Computed values

tellurium trioxide (01-12)/ditellurium pentoxide (001) interface by r2SCAN+rVV10 with HSE06 band edges -> valence-band edge of TeO3 above that of Te2O5 -0.828 eV, conduction-band edge of TeO3 above that of Te2O5 -1.02 eV
calcium metaborate (101)/tellurium trioxide (11-20) interface by r2SCAN+rVV10 with HSE06 band edges -> valence-band edge of CaB2O4 above that of TeO3 1.99 eV, conduction-band edge of CaB2O4 above that of TeO3 6.06 eV
R3c Ag3AsS3(11-20) on P42/mnm MgF2(110) by r2SCAN+rVV10 with HSE06 band edges -> valence-band edge of Ag3AsS3 above that of MgF2 5.56 eV, conduction-band edge of Ag3AsS3 above that of MgF2 -2.29 eV
F-43m SiC(110) on P42/mnm TiO2(100), fit 3 by r2SCAN+rVV10 with HSE06 band edges -> valence-band edge of SiC above that of TiO2 1.20 eV, conduction-band edge of SiC above that of TiO2 0.0470 eV
bismuth oxychloride (001)/germanium(100) interface, coincidence cell 3 by r2SCAN+rVV10 with HSE06 band edges -> valence-band edge of BiOCl above that of Ge -3.42 eV, conduction-band edge of BiOCl above that of Ge -0.729 eV
XeIF7(001)/hafnium oxide (010) (Pbca) interface by r2SCAN+rVV10 with HSE06 band edges -> valence-band edge of XeIF7 above that of HfO2 -2.43 eV, conduction-band edge of XeIF7 above that of HfO2 -3.74 eV
R-3m Ba3Nb2O8(01-12) on P213 ZrOS(110) by r2SCAN+rVV10 with HSE06 band edges -> valence-band edge of Ba3Nb2O8 above that of ZrOS -2.05 eV, conduction-band edge of Ba3Nb2O8 above that of ZrOS 0.662 eV
rhombohedral copper aluminum oxide (01-12)/calcium fluoride (110) interface by r2SCAN+rVV10 with HSE06 band edges -> valence-band edge of CuAlO2 above that of CaF2 4.57 eV, conduction-band edge of CuAlO2 above that of CaF2 -1.43 eV